DFT results

crystal & symmetry & theory & result \\
\hline
SrNi$_3$Ge$_2$ & P6$_3$/mmc & r2SCAN meta-GGA & electrons per atom (filled shells, Ni 3d) 8.9; band centre from the Fermi level (filled shells, Ni 3d) -1.93 eV; electrons per atom (filled shells, Ge 4s) 1.6; band centre from the Fermi level (filled shells, Ge 4s) -9.07 eV; electrons per atom (filled shells, Ge 4p) 3.4; band centre from the Fermi level (filled shells, Ge 4p) -3.33 eV \\
Ca$_2$Co$_3$O$_8$ & P-1 & HSE06 hybrid DFT & theoretical band gap 2.61 eV \\
Nb$_2$BS MAX phase & - & r2SCAN meta-GGA & interband ε2 (0.5 eV) 32; interband ε2 (0.75 eV) 43; interband ε2 (1 eV) 43; interband ε2 (1.25 eV) 28; interband ε2 (1.5 eV) 17; interband ε2 (2 eV) 13 \\
Tl$_2$BeBr$_4$ & P2$_1$/m & r2SCAN+rVV10 & distance to the next valence band 0.03 eV \\
NaUF$_5$·H$_2$O & P2$_1$/c & r2SCAN+U & energy above hull 2 meV/atom; density 5.37 g/cm³ \\
Y5Sc3As8 & R-3m & r2SCAN meta-GGA & bulk modulus 84 GPa \\
Zr$_6$Sn$_2$C & Fm-3m & r2SCAN meta-GGA & electrons per atom (filled shells, C 2p) 3.2; band centre from the Fermi level (filled shells, C 2p) -3.55 eV \\
Fr$_2$RbEuCl$_6$ & R-3m & HSE06 hybrid DFT & theoretical least direct gap 2.80 eV \\
Hf$_2$Ir$_3$In$_2$ & R-3m & r2SCAN meta-GGA & states at the Fermi level per eV per atom of its element (Hf 5d) 0.21; states at the Fermi level per eV per atom of its element (Ir 5d) 0.19; states at the Fermi level per eV per atom of its element (In 5s) 0.035; states at the Fermi level per eV per atom of its element (In 5p) 0.17 \\
Sr$_2$BiInS$_5$ & Cmc2$_1$ & r2SCAN shifted to the HSE06 gap + SOC & refractive index at long wavelengths 2.62; electronic permittivity 6.86; refractive index at 589 nm 2.90; birefringence at long wavelengths 0.109; birefringence at 589 nm 0.193; onset of direct absorption at 1 per μm 2.53 eV \\
ZrPtZnIn & F-43m & r2SCAN meta-GGA & electrons per atom (filled shells, In 5s) 1.2; band centre from the Fermi level (filled shells, In 5s) -7.27 eV; electrons per atom (filled shells, In 5p) 2.8; band centre from the Fermi level (filled shells, In 5p) -3.99 eV \\
K$_2$Pb$_2$Te$_2$S & C2/m & r2SCAN+rVV10 & mean Bader charge (K) 0.81 e; mean Bader charge (Pb) 0.73 e; mean Bader charge (Te) -0.92 e; mean Bader charge (S) -1.22 e \\